First-principles data

Br⁻ + Au channel in DEA to gaseous AuBr by r²SCAN-D4//ωB97X-D3(BJ) (remark: not checked against measurements) => thermochemical threshold energy at 0 K -0.58 eV
gas-phase ion-pair formation e⁻ + tBuNH2 → CH3C(CH2)(CH3)NH2⁺ (rearranged) + H⁻ + e⁻, parent molecule: tert-butylamine by B2GP-PLYP-D3(BJ)//ωB97X-D3(BJ) (remark: not checked against measurements) => thermochemical threshold energy at 0 K 8.56 eV
polar orthorhombic (Pca2_1) HfO2, Al on 6.25% of cation sites, Sc on 6.25% of cation sites, compensating O vacancies on 3.12% of O sites, fully relaxed, one Hf28Al2Sc2O62 SQS, uniform shift-across (SA) switching path through Pbcm, O passing through the cation planes by DFT-r2SCAN (remark: not checked against measurements) => switching barrier 188.4 meV per formula unit, energy of the reversed state relative to the start, with the dopants left in place 31.5 meV per formula unit, spontaneous polarization (half the charge switched along c) 77.6 μC/cm²
bare monoclinic HfO2(-111), surface Hf atom (bonded to 6 O, and to C of the adsorbate; 0.9 Å below the adsorbate-free surface's top heavy atom) beside intact adsorbed AlMe2Cl, coverage 0.76 per nm² by r²SCAN ΔSCF on r²SCAN+rVV10 geometries (remark: its lab check passed, but had no case like this; its calibration, in a metal, may not carry over; less sure for a transition metal in a compound) => core-level Hf 4f7/2 binding energy (from the vacuum level of the adsorbate-free surface, calibrated to one measured line) 21.76 eV
orthorhombic zirconium monosilicide (ZrSi) in #63, point defect Si_i by DFT-r2SCAN (remark: not checked against measurements) => effective formation energy (stoichiometric crystal at 300 °C) 4.68 eV
densified a-SiO2, one CO molecule, energetically preferred site in one glass model, centered 2.78 Å from the nearest atom of the unperturbed network, closest approach C–O at 2.68 Å by rev-vdW-DF2 on r²SCAN+rVV10 geometries (remark: not checked against measurements; the glass is a bond-switching model) => solution energy (from the free gas, negative if bound) 0.07 eV
β-silicon nitride, point defect In_Si by DD-RSH-CAM => distance from the In atom to its nearest neighbour, N (charge 0) 2.00 Å, displacement of the In atom from the lattice site (charge 0) 0.13 Å, distance from the In atom to its nearest neighbour, N (charge -1) 2.02 Å, displacement of the In atom from the lattice site (charge -1) 0.09 Å, distance from the In atom to its nearest neighbour, N (charge -3) 2.18 Å, displacement of the In atom from the lattice site (charge -3) 1.89 Å
amorphous InGaZnO4 (cooled at 3 K/ps), H atom (neighbours Ga at 1.53 Å (which has 3 O); nearest O at 2.24 and 2.69 Å) at an O vacancy holding two H (charge 0; as two H on metals; the missing O was bonded to 2 In and 1 Zn; nearest metals In at 2.0 Å, In at 2.1 Å, Zn at 2.2 Å, Ga at 2.9 Å and Zn at 3.3 Å) by HSE06 on r²SCAN geometries (remark: such values missed their lab check, which had only other elements; a learned potential made the glass) => quadrupole coupling C_Q of ²H 0.086 MHz, field-gradient asymmetry η 0.07
amorphous phase of In-Ga-Zn-O with 3:1:2 cation stoichiometry, O atom (of those within 4 Å) whose 1s level changes most at an O vacancy holding one H (charge -1; with two electrons trapped on metals) by r²SCAN ΔSCF (remark: not checked against measurements; a learned potential made the glass; without the cell's charged background, about 0.2 eV higher per unit of positive charge; most sites may ionize in a larger cell; some sites include a lasting rearrangement of the glass; most sites are probably less stable than at charge +1) => core-level O 1s binding-energy shift (relative to its element's mean in the defect-free film, mean over 10 sites) -0.41 eV, core-level O 1s binding-energy shift (relative to its element's mean in the defect-free film, lowest of 10 sites) -0.89 eV, core-level O 1s binding-energy shift (relative to its element's mean in the defect-free film, highest of 10 sites) 0.68 eV
an intermediate of the gas-phase ligand exchange In(CH3)3 + AlH(CH3)2 → InH(CH3)2 + Al(CH3)3, singlet, with both the old and the new bonds by PBE0-D3(BJ)//ωB97X-D3(BJ) (remark: not checked against measurements) => enthalpy at 298 K relative to the separated reactants -108.7 kJ/mol
gas-phase dissociative electron attachment e⁻ + Sb(iPr)Cl2 → Sb(iPr)Cl⁻ + Cl by r²SCAN-D4//ωB97X-D3(BJ) (remark: not checked against measurements) => thermochemical threshold energy at 0 K 2.13 eV
wet chemical oxidation of the Si-Si bond in silicon (cluster model Si(OH)3-SiH3) by aqueous HO2⁻, 3 additional explicit water molecules, 1 M etchant, stepwise oxidation by ωB97M-V/SMD//B3LYP-D4 (remark: this method missed its lab check) => electronic energy of the reactant complex relative to the separated reactants -78.7 kJ/mol, electronic energy of the first transition state relative to the separated reactants (Si-O forms) -56.9 kJ/mol, electronic energy of the intermediate relative to the separated reactants (adduct) -72.8 kJ/mol, electronic energy of the second transition state relative to the separated reactants (Si-O forms, Si-Si breaks, O-O breaks and H transfer) -46.0 kJ/mol, electronic energy of the product complex relative to the separated reactants -628.3 kJ/mol
gaseous Ru(chd)(CO)2, name: dicarbonyl(1,3-cyclohexadiene)ruthenium by ωB97X-D3(BJ) => zero-point energy 3.905 eV
wurtzite GaN in P63mc, Fe on Ga's site, net spin 5 μB at charge 0 and 4 μB at charge -1 by DD-r²SCAN (remark: this level is far from its measurements) => mass-weighted displacement ΔQ between the charge states (0/-1) 0.89 amu^½ Å, largest displacement of an atom between the charge states (0/-1) 0.08 Å
wurtzite zinc(II) oxide by rev-vdW-DF2 (remark: not checked against measurements; has imaginary modes) => harmonic free energy of formation at 200 °C (from solid Zn and O2 gas at 1 bar) -1.296 eV/atom, harmonic free energy of formation at 300 °C (from solid Zn and O2 gas at 1 bar) -1.246 eV/atom, harmonic free energy of formation at 400 °C (from solid Zn and O2 gas at 1 bar) -1.196 eV/atom
tetragonal tungsten disilicide (WSi2) in #139, point defect Mo_W by DFT-r2SCAN => Bader charge of Mo 0.18 e, magnetic moment of Mo 0.0 μB, relaxation volume -0.1 Å³, shortest Mo-Si distance 2.61 Å, shortest Mo-W distance 3.21 Å
amorphous phase of In-Ga-Zn-O with 5:1:3 cation stoichiometry, O atom (bonded to 4 In; 3.55 Å from the defect) at interstitial H (charge +1; as a hydroxyl; nearest metals Zn at 2.3 Å, In at 2.6 Å, In at 2.7 Å, In at 2.8 Å and In at 2.9 Å) by DFT-r2SCAN (remark: such values missed their lab check; a learned potential made the glass; the sign means little, as η is near 1) => quadrupole coupling C_Q of ¹⁷O 1.87 MHz, field-gradient asymmetry η 0.94
phosphosilicate glass with one P to eight Si (modelled as Si32P4O74), reaction P=O + HF → P(F)-OH of one molecule with one P=O bond, lowest found in a search over such bonds by PBE0-D3(BJ) on r²SCAN+rVV10 geometries (remark: the same calculation in r2SCAN+rVV10 missed its lab check on reaction energies; the glass is a bond-switching model) => reaction energy (from the free gas and the empty glass, negative if favourable) -0.34 eV
one antimony atom on free-standing monolayer 1H-WS2 with one tungsten vacancy by r²SCAN+rVV10 (remark: not checked against measurements; assumes that the spin changes freely; leaving the opening costs more) => barrier to pass through the sheet from its deepest site 2.51 eV
the gas-phase reaction Hf(MeCp)(OiPr)3 → Hf(MeCp)H(OiPr)2 + Me2CO by PBE0-D3(BJ) (remark: not checked against measurements) => reaction enthalpy at 298 K 201.7 kJ/mol, reaction entropy at 298 K and 1 bar 182 J/(mol K)
(001) face of silicon (2×1 structure, rest of the surface covered with H), gain peak (mostly the Si-H stretch of SiH2 bonded to C and Ge) in the infrared difference spectrum (after less before, reacting groups only, field normal to the surface, 20 cm-1 line width) of the step SiH3CH3(g) → SiH2CH3* + H* (at the two atoms of one dimer (bare Ge and bare Ge)), 2.4 nm² per periodic cell by r²SCAN+rVV10 (remark: the product may have lower forms) => harmonic wavenumber 2196 cm-1
rhombohedral aluminium fluoride, point defect As_F by DD-RSH-CAM (remark: a further charge may be stable) => highest stable charge 4 e, lowest stable charge -2 e
N-adsorbed Ir(111) (θ = 5.2 N/nm², initially adsorbate-free surface), removal of one surface atom as Ir(g), 0.76 nm² slab cell by r²SCAN+rVV10 (remark: not checked against measurements; an upper bound) => removal energy (at the easiest site found, with any ligands taken from the surface) 8.94 eV
isolated neutral Zr–Zr diatomic system, lowest-energy electronic state found by scalar-relativistic r²SCAN (remark: the basis may hold a barely bound electron too tightly) => highest occupied orbital energy (0.35 Å apart) -0.53 eV